Task: estimate the DFT-LDA result for the (110) surface of Nb2IrPd (space group P4/mmm) (thickness t = 6.0 Å).
Answer: near-Fermi-level density of states (DOS, window half-width ≈ 0.2 eV) 0.893 states/eV per atom

Task: estimate the HSE06 hybrid DFT result for the (100) surface of ordered In0.6Ga0.4As0.2Sb0.8 (space group Imm2) (thickness t = 8.9 Å).
Answer: calculated VBM–CBM gap 1.08 eV

Q: What does r2SCAN meta-GGA give for Hf substituting for Sn in Ca2SnO4 (space group Pbam) (1 in 4)?
A: The calculated maximum gap around the Fermi energy is 3.520 eV and the calculated HOMO-LUMO energy gap ΔE_HL is 3.520 eV.
Experiment gives undoped Ca2SnO4 (Pbam) a band gap of 5.05 eV.

Task: estimate the DFT (PBEsol) result for the (11-20) surface of ordered Mg0.25Cd0.5Zn0.25Se (space group P3m1) (thickness t = 4.2 Å).
Answer: E_vac − E_CBM 3.62 eV

Task: estimate the DFT (PBEsol) result for a (100) film of HfTi2O (about 9 Å thick (on the ordered crystal's own axes), with Ge for the outermost Ti).
Answer: workfunction 4.40 eV

Task: estimate the HSE06+D3(BJ) result for As on the S site (site 3 of 3) in ordered PtS0.6SeTe0.4 (space group P3m1) (sublattice concentration 1/9).
Answer: near-Fermi-level density of states (DOS, window half-width ≈ 0.4 eV) 0.139 states/eV per atom

Q: What does MACE-MPA-0 (machine-learned potential) give for Li2MgZrSe4 (space group P2/m)?
A: The Debye temperature from elastic constants is 294.4 K.

Task: estimate the r2SCAN meta-GGA result for Fe2TiO5 (space group C2/c).
Answer: lattice parameter a 10.12 Å, cell parameter along the b axis 5.001 Å and c 7.022 Å

Q: What does r2SCAN meta-GGA give for LaAu3In4 (space group P4/mmm)?
A: The near-Fermi-level density of states (DOS, window half-width ≈ 0.4 eV) is 0.411 states/eV per atom.

Q: What does r2SCAN meta-GGA give for the (101) surface of Ca3La4 (space group I4/mmm) (thickness t = 3.7 Å) (remark: doubtful: the cells may differ in a second way, such as a distortion that only some of them made, so their differences needn't come from the stated change)?
A: The near-Fermi-level density of states (DOS, window half-width ≈ 0.2 eV) is 1.413 states/eV per atom.

Task: estimate the TM result for W on the Ta site in L12 TaIr3 (space group Pm-3m) (sublattice concentration 1/8).
Answer: near-Fermi-level density of states (DOS, window half-width ≈ 0.4 eV) 0.367 states/eV per atom

Task: estimate the DFT (PBEsol) result for the (010) surface of ordered MoSi0.5Ge1.5 (space group Cm) (thickness t = 9.8 Å).
Answer: near-Fermi-level density of states (DOS, window half-width ≈ 0.2 eV) 0.558 states/eV per atom

Q: What does r2SCAN meta-GGA give for a neutral Nb vacancy (site 2 of 4) in Nb2AsP (space group C2) (36-atom cell)?
A: The average outward relaxation of the first-neighbor shell around the defect is -0.004 Å and the largest displacement of a host atom is 0.097 Å.

Q: What does HSE06 hybrid DFT give for the (010) surface of SrZrPdTe3 (space group P21/m) (thickness t = 4.1 Å)?
A: The ionisation energy is 5.23 eV.

Q: What does mBEEF give for Ba on the La site in LaIrAl6 (space group P4/mmm) (sublattice concentration 1/4) (remark: doubtful: it includes the strain energy of another functional's geometry)?
A: The substitution energy is 1.19 eV.

Q: What does DFT (PBEsol) give for the neutral Sr self-interstitial in Sr3RhN3 (space group P63/m) (periodic cell with 28 atoms)?
A: The near-Fermi-level density of states (DOS, window half-width ≈ 0.4 eV) is 0.617 states/eV per atom.

Task: estimate the SOGGA result for KInCl3 (space group R-3).
Answer: arithmetic mean of the Voigt and Reuss shear moduli 5.72 GPa, Young's modulus E in the Hill approximation 15.58 GPa, elastic constant C11 32.49 GPa and elastic constant C12 18.76 GPa

Q: What does DFT (PBEsol) give for a neutral Ca monovacancy (10-fold site) in Ca2Zn2As3 (space group P-1) (pure-element reservoirs, 28-atom supercell)?
A: The ΔE_f is 3.77 eV.

Q: What does HSE06 hybrid DFT give for the (100) surface of YHOSe (space group P21/m) (10.3 Å film)?
A: The calculated direct band gap is 3.598 eV.

Task: estimate the SG4 result for a neutral Ti monovacancy (site 1 of 3) in ordered Hf0.2Zr0.2Ti0.6N (space group I4mm) (pure-element reservoirs, 50-atom supercell) (remark: doubtful: it includes the strain energy of another functional's geometry).
Answer: ΔE_f 2.85 eV

Q: What does MACE-MPA-0 (machine-learned potential) give for Cu3Au-type PdCu3?
A: The E_form is -0.11 eV per atom.

Q: What does HSE06 hybrid DFT give for the (110) surface of Y4RuNi3 (space group P4/mmm) (thickness t = 4.7 Å)?
A: The calculated VBM–CBM gap is 0.00 eV.

Task: estimate the DFT (PBEsol) result for HfPd3 (space group R-3m).
Answer: calculated VBM–CBM gap 0.00 eV

Task: estimate the HSE06 hybrid DFT result for Ba3Hf3As5P (space group Cm).
Answer: calculated VBM–CBM gap 0.00 eV